1. wurtzite aluminium nitride in P6_3mc, #186, N_i–B_Al pair, charge 0, spin 1/2, about Cs symmetry, nucleus: Al with 5 N at 1.92 to 2.07 Å, 2.07 Å from the atom with the most spin: DD-PBE0 on HSE06 geometries (remark: the isotropic part lacks core polarization) ²⁷Al isotropic hyperfine coupling constant -10.1 MHz, axial part b of the aluminum-27 hyperfine interaction (A∥ = A_iso + 2b) 0.54 MHz
2. α-Al2O3 in R-3c, C on Al's site next to Hf on Al's site, charge +1, spin 1/2, about C3 symmetry, nucleus: Al with 6 O at 1.84 to 1.96 Å, 2.95 Å from the atom with the most spin, mean of 3 alike: PBEsol on HSE06 geometries (remark: this charge is never the stable one; the isotropic part lacks core polarization) ²⁷Al isotropic hyperfine coupling constant 6.93 MHz, axial part b of the aluminum-27 hyperfine interaction (A∥ = A_iso + 2b) 0.95 MHz
3. HfZrO4 (hafnium zirconate) in Pc, #7, H_i–Al_Hf pair, polar orthorhombic phase, Hf and Zr in alternate (001) planes, charge +1, spin 1/2, about C1 symmetry, nucleus: Al with 6 O at 1.86 to 2.14 Å and 1 H at 2.13 Å, part of the defect, 2.14 Å from the atom with the most spin: PBEsol on HSE06 geometries (remark: a lower, rearranged state exists; the isotropic part lacks core polarization) ²⁷Al isotropic hyperfine coupling constant -11.4 MHz, axial part b of the aluminum-27 hyperfine interaction (A∥ = A_iso + 2b) 0.65 MHz
4. alpha-quartz germanium(IV) oxide, Hf_Ge–Al_Ge pair, charge 0, spin 1/2, about C1 symmetry, nucleus: Al with 4 O at 1.71 to 1.81 Å, part of the defect, 1.81 Å from the atom with the most spin: r²SCAN on HSE06 geometries (remark: HSE06, which gave the structure, may spread the hole too far; the isotropic part lacks core polarization) ²⁷Al isotropic hyperfine coupling constant -29.0 MHz, axial part b of the aluminum-27 hyperfine interaction (A∥ = A_iso + 2b) 0.49 MHz
5. InGaZnO4 (indium gallium zinc oxide) in P2/m, #10, Li_Zn–Al_Zn pair, Ga and Zn ordered in rows, charge +1, spin 1/2, about C1 symmetry, nucleus: Al with 5 O at 1.80 to 2.09 Å, part of the defect, 4.14 Å from the atom with the most spin: DD-PBE0 on HSE06 geometries (remark: the isotropic part lacks core polarization) ²⁷Al isotropic hyperfine coupling constant -0.55 MHz, axial part b of the aluminum-27 hyperfine interaction (A∥ = A_iso + 2b) 0.25 MHz
6. 3C-SiC in F-43m, Al on Si's site next to B on Si's site, 3C polytype, charge -1, spin 1/2, about Cs symmetry, nucleus: Al with 4 C at 1.96 to 2.12 Å, part of the defect, 2.12 Å from the atom with the most spin: r²SCAN on HSE06 geometries (remark: the isotropic part lacks core polarization) ²⁷Al isotropic hyperfine coupling constant -8.41 MHz, axial part b of the aluminum-27 hyperfine interaction (A∥ = A_iso + 2b) 12.7 MHz